Simulation summary

AgTh2(PO4)3 (space group Cc) by r2SCAN -> electrons per atom (filled shells, P 3p) 1.0, band centre from the valence band top (filled shells, P 3p) -5.51 eV, electrons per atom (filled shells, O 2p) 4.9, band centre from the valence band top (filled shells, O 2p) -3.21 eV
Au₂La₆NP (space group P2₁/c) by r2SCAN+rVV10 -> electrons per atom (filled shells, P 3p) 3.7, band centre from the Fermi level (filled shells, P 3p) -2.56 eV, electrons per atom (filled shells, N 2p) 3.9, band centre from the Fermi level (filled shells, N 2p) -3.03 eV
benitoite-type BaGe₃O₉Ti by r2SCAN -> electrons per atom (filled shells, Ge 4p) 1.0, band centre from the valence band top (filled shells, Ge 4p) -3.98 eV, electrons per atom (filled shells, O 2p) 5.0, band centre from the valence band top (filled shells, O 2p) -2.18 eV
SrRhIrGe2 (space group P4/nmm) by r2SCAN -> electrons per atom (filled shells, Rh 4d) 8.5, band centre from the Fermi level (filled shells, Rh 4d) -2.79 eV, electrons per atom (filled shells, Ir 5d) 8.2, band centre from the Fermi level (filled shells, Ir 5d) -2.87 eV, electrons per atom (filled shells, Ge 4s) 1.5, band centre from the Fermi level (filled shells, Ge 4s) -9.22 eV
SrNi4Si2 (space group I4/mcm) by r2SCAN -> electrons per atom (filled shells, Ni 3d) 8.9, band centre from the Fermi level (filled shells, Ni 3d) -1.99 eV, electrons per atom (filled shells, Si 3p) 3.3, band centre from the Fermi level (filled shells, Si 3p) -3.83 eV
AuMgPd₃ (space group C2/c) by r2SCAN -> electrons per atom (filled shells, Pd 4d) 9.5, band centre from the Fermi level (filled shells, Pd 4d) -2.39 eV, electrons per atom (filled shells, Au 5d) 9.7, band centre from the Fermi level (filled shells, Au 5d) -4.46 eV
CuGa₂Pt (space group P-1) by r2SCAN -> electrons per atom (filled shells, Ga 4p) 2.2, band centre from the Fermi level (filled shells, Ga 4p) -4.14 eV
AuGe2S2 (space group C2/m) by r2SCAN+rVV10 -> electrons per atom (filled shells, Au 5d) 9.6, band centre from the Fermi level (filled shells, Au 5d) -4.57 eV, electrons per atom (filled shells, Ge 4s) 1.5, band centre from the Fermi level (filled shells, Ge 4s) -8.36 eV, electrons per atom (filled shells, Ge 4p) 2.4, electrons per atom (filled shells, S 3p) 4.4
FeLi₄O₆Pt (space group C2) by r2SCAN+U -> electrons per atom (filled shells, Fe 3d) 5.6, band centre from the Fermi level (filled shells, Fe 3d) -6.13 eV, electrons per atom (filled shells, Pt 5d) 7.5, band centre from the Fermi level (filled shells, Pt 5d) -4.25 eV, electrons per atom (filled shells, O 2p) 5.1, band centre from the Fermi level (filled shells, O 2p) -3.24 eV
Cl₈PtS₂ (space group P2₁/c) by r2SCAN+rVV10 -> electrons per atom (filled shells, Pt 5d) 8.1, band centre from the valence band top (filled shells, Pt 5d) -3.56 eV, electrons per atom (filled shells, S 3p) 3.5, electrons per atom (filled shells, Cl 3p) 5.2, band centre from the valence band top (filled shells, Cl 3p) -2.27 eV
InNbO₃ (space group R-3) by r2SCAN -> electrons per atom (filled shells, O 2p) 4.8, band centre from the valence band top (filled shells, O 2p) -4.96 eV
GeLiNbO₅ (space group Pnma) by r2SCAN -> electrons per atom (filled shells, Ge 4s) 0.5, band centre from the valence band top (filled shells, Ge 4s) -7.01 eV, electrons per atom (filled shells, Ge 4p) 0.9, band centre from the valence band top (filled shells, Ge 4p) -3.92 eV, electrons per atom (filled shells, Nb 4d) 2.5, band centre from the valence band top (filled shells, Nb 4d) -3.44 eV
Cl₆KSnTm (space group P312) by r2SCAN+rVV10 -> electrons per atom (filled shells, K 3p) 6.0, band centre from the valence band top (filled shells, K 3p) -12.24 eV, electrons per atom (filled shells, Tm 5d) 1.7, electrons per atom (filled shells, Sn 5s) 2.0, band centre from the valence band top (filled shells, Sn 5s) -4.18 eV, electrons per atom (filled shells, Sn 5p) 1.3
Mg2NiAl3 (space group P63/mmc) by r2SCAN -> electrons per atom (filled shells, Ni 3d) 9.0, band centre from the Fermi level (filled shells, Ni 3d) -2.19 eV, electrons per atom (filled shells, Al 3p) 2.8, band centre from the Fermi level (filled shells, Al 3p) -3.67 eV
Ni₆TiZn (space group P4/mmm) by r2SCAN -> electrons per atom (filled shells, Ti 3d) 3.0, band centre from the Fermi level (filled shells, Ti 3d) -2.74 eV, electrons per atom (filled shells, Ni 3d) 8.9, band centre from the Fermi level (filled shells, Ni 3d) -2.04 eV, electrons per atom (filled shells, Zn 3d) 10, band centre from the Fermi level (filled shells, Zn 3d) -7.27 eV
Ir2NbGa (space group P4/mmm) by r2SCAN -> electrons per atom (filled shells, Ga 4p) 2.3, band centre from the Fermi level (filled shells, Ga 4p) -4.90 eV
AgCaZn (space group Ima2) by r2SCAN -> electrons per atom (filled shells, Ag 4d) 9.9, band centre from the Fermi level (filled shells, Ag 4d) -5.07 eV, electrons per atom (filled shells, Zn 3d) 10, band centre from the Fermi level (filled shells, Zn 3d) -7.36 eV
Hg₂Rb₂STe₂ (space group C2/m) by r2SCAN+rVV10 -> electrons per atom (filled shells, Rb 4p) 6.0, band centre from the valence band top (filled shells, Rb 4p) -10.77 eV, electrons per atom (filled shells, Hg 5d) 10, band centre from the valence band top (filled shells, Hg 5d) -6.66 eV, electrons per atom (filled shells, Te 5s) 1.9, band centre from the valence band top (filled shells, Te 5s) -10.64 eV
C₁₆H₁₄Cl₂N₂O₂ (space group P2₁/c) by r2SCAN+rVV10 -> electrons per atom (filled shells, N 2p) 3.7, band centre from the valence band top (filled shells, N 2p) -5.73 eV, electrons per atom (filled shells, Cl 3p) 5.1, band centre from the valence band top (filled shells, Cl 3p) -3.20 eV
C₁₄H₄S₁₂ (space group P-1) by r2SCAN+rVV10 -> electrons per atom (filled shells, C 2p) 3.0, electrons per atom (filled shells, H 1s) 0.6, band centre from the valence band top (filled shells, H 1s) -8.11 eV, electrons per atom (filled shells, S 3p) 3.9, band centre from the valence band top (filled shells, S 3p) -5.35 eV
Ba₂O₆SbTl (space group Fm-3m) by r2SCAN -> electrons per atom (filled shells, Sb 5s) 0.7, band centre from the valence band top (filled shells, Sb 5s) -7.49 eV, electrons per atom (filled shells, Sb 5p) 1.1, band centre from the valence band top (filled shells, Sb 5p) -4.13 eV, electrons per atom (filled shells, O 2p) 5.2, band centre from the valence band top (filled shells, O 2p) -1.62 eV
CuInCr4Te8 (space group F-43m) by r2SCAN+rVV10 -> electrons per atom (filled shells, Cu 3d) 9.8, band centre from the Fermi level (filled shells, Cu 3d) -2.34 eV, electrons per atom (filled shells, In 5s) 1.1, band centre from the Fermi level (filled shells, In 5s) -6.94 eV, electrons per atom (filled shells, In 5p) 1.8, electrons per atom (filled shells, Cr 3d) 4.8
AuPt₄Si₃Sr₂ (space group P-4m2) by r2SCAN -> electrons per atom (filled shells, Pt 5d) 9.1, band centre from the Fermi level (filled shells, Pt 5d) -3.81 eV, electrons per atom (filled shells, Au 5d) 9.7, band centre from the Fermi level (filled shells, Au 5d) -4.65 eV, electrons per atom (filled shells, Si 3p) 3.0, band centre from the Fermi level (filled shells, Si 3p) -3.90 eV
YVS4 (space group P-1) by r2SCAN+rVV10 -> electrons per atom (filled shells, Y 4d) 1.8, electrons per atom (filled shells, V 3d) 3.7, band centre from the valence band top (filled shells, V 3d) -2.40 eV, electrons per atom (filled shells, S 3p) 4.5, band centre from the valence band top (filled shells, S 3p) -2.00 eV
CaNpS₄Tl₂ (space group P2/m) by r2SCAN+rVV10 -> electrons per atom (filled shells, S 3p) 4.7, band centre from the valence band top (filled shells, S 3p) -2.32 eV
Au₂Mg₂YZn₂ (space group R-3m) by r2SCAN -> electrons per atom (filled shells, Y 4d) 2.5, band centre from the Fermi level (filled shells, Y 4d) -2.33 eV, electrons per atom (filled shells, Au 5d) 9.7, band centre from the Fermi level (filled shells, Au 5d) -5.17 eV, electrons per atom (filled shells, Zn 3d) 10, band centre from the Fermi level (filled shells, Zn 3d) -7.48 eV
AmO₁₁Ta₄ (space group P6₃22) by r2SCAN -> electrons per atom (filled shells, O 2p) 4.9, band centre from the Fermi level (filled shells, O 2p) -6.35 eV
Ge₅Pr₂Ru₃ (space group Ibam) by r2SCAN -> electrons per atom (filled shells, Ge 4p) 2.6, band centre from the Fermi level (filled shells, Ge 4p) -3.43 eV
NdNi2As2 (space group P4/nmm) by r2SCAN -> electrons per atom (filled shells, Nd 5d) 2.4, electrons per atom (filled shells, Ni 3d) 8.9, band centre from the Fermi level (filled shells, Ni 3d) -2.15 eV, electrons per atom (filled shells, As 4s) 1.6, band centre from the Fermi level (filled shells, As 4s) -11.90 eV, electrons per atom (filled shells, As 4p) 3.7
Al₆La₂PtSi₄ (space group R-3m) by r2SCAN -> electrons per atom (filled shells, La 5d) 2.2, band centre from the Fermi level (filled shells, La 5d) -2.74 eV, electrons per atom (filled shells, La 4f) 0.2, band centre from the Fermi level (filled shells, La 4f) -1.93 eV, electrons per atom (filled shells, Pt 5d) 9.0, band centre from the Fermi level (filled shells, Pt 5d) -4.69 eV
CuGa₄La₂Pd₃ (space group P-4m2) by r2SCAN -> electrons per atom (filled shells, Cu 3d) 9.7, band centre from the Fermi level (filled shells, Cu 3d) -3.14 eV, electrons per atom (filled shells, Ga 4s) 1.2, band centre from the Fermi level (filled shells, Ga 4s) -6.49 eV, electrons per atom (filled shells, Ga 4p) 2.1, band centre from the Fermi level (filled shells, Ga 4p) -2.57 eV
Ca6MgAl (space group I4/mmm) by r2SCAN -> electrons per atom (filled shells, Al 3p) 3.6, band centre from the Fermi level (filled shells, Al 3p) -1.18 eV